Calculated properties

(001)-oriented rock-salt tin antimonide surface (Fm-3m, No. 225), film thickness 15.5 Å
functional: PBE
remark: doubtful
DOS within ~0.2 eV of EF: 0.549 states/eV per atom

(11-20)-oriented ordered Cd0.5Hg0.5BeS2 surface (P3m1, No. 156), film thickness 3.7 Å
functional: r2SCAN+D3(BJ)-ATM
remark: doubtful: it includes the strain energy of another functional's geometry
specific surface energy: 0.25 J/m²

NaSbSe2 (Fd-3m, No. 227)
functional: PBE
mass density: 4.786 g/cc
⟨dNN⟩: 2.943 Å
lattice constant a: 11.89 Å
Sb–neighbour distance averaged over the 6 closest atoms: 2.913 Å
expt.: NaSbSe2 (β, NaCl type, high-temperature modification, Fm-3m): density 4.68 g/cm³ (directly measured, not X-ray density)

zirconium triselenide (P2_1/m, No. 11), neutral vacant Zr site, periodic cell with 32 atoms
functional: PBE+D3(BJ)
DOS within ~0.4 eV of EF: 0.329 states/eV per atom

quartz (silicon(IV) oxide) (P3_121, No. 152)
functional: HSE06@PBE
calculated energy gap: 7.53 eV
expt.: band gap 9.0 eV (quartz, approximate)

Sn2SeS3 (P-3m1), sheet, 1 layer
functional: PBE+D3(BJ)
conduction band minimum below the vacuum level: 5.23 eV

WTiO4 (Cmmm, No. 65)
functional: r2SCAN
remark: doubtful: the average over energy may be far from the value at the Fermi level itself, and can even change the other way
DOS within ~0.4 eV of EF: 0.533 states/eV per atom

Hg2TeSe (P-4m2)
functional: PBE+D4
average volume per atom: 32.7 Å^3/atom